- CrInBa2Te5 [Cmc21, No. 36]: r2SCAN+rVV10 hole effective mass along c 0.30 m₀, hole effective mass along a 0.41 m₀, hole effective mass along b 43 m₀
- AlNiY3 [Pnma, No. 62]: r²SCAN calculated energy gap 0.00 eV
- Bi4PaPrSr2 [P2/m, No. 10]: r2SCAN+rVV10 E(VB) − E(VB−1) 0.04 eV
- In6La11Ge4 [I4/mmm, No. 139]: r²SCAN μ0M 0.016 T, electron spin polarisation at εF -24 %
- RuMn4Mo [F-43m, No. 216]: r²SCAN absorption cross section per unit volume of a small sphere in water from 400 to 700 nm 8.5 μm²/μm³, absorption cross section per unit volume of a small sphere in water from 700 to 1350 nm 3.0 μm²/μm³
- Au3Pd3Zr2 [R32, No. 155]: r²SCAN position of the reflectivity dip 440 nm, reflectivity at the dip 44 %
- C16H20N2 [P21/c, No. 14]: r2SCAN+rVV10 shifted to the HSE06 gap absorption threshold for vertical transitions at α = 1 μm⁻¹ 3.78 eV, calculated absorption onset relative to the band gap 0.01 eV, absorption threshold for vertical transitions at α = 10 μm⁻¹ 4.02 eV, direct contribution to the absorption coefficient at 589 nm 0.00 per μm, theoretical maximum power conversion efficiency of a 0.5 μm thick solar cell from direct absorption 0.3 %
- AlGa9In2 [P4/mmm, No. 123]: r²SCAN partial DOS of In 5s states at EF per eV and In atom 0.12, partial DOS of In 5p states at EF per eV and In atom 0.30, partial DOS of Ga 4s states at EF per eV and Ga atom 0.10, partial DOS of Ga 4p states at EF per eV and Ga atom 0.31, partial DOS of Al 3p states at EF per eV and Al atom 0.18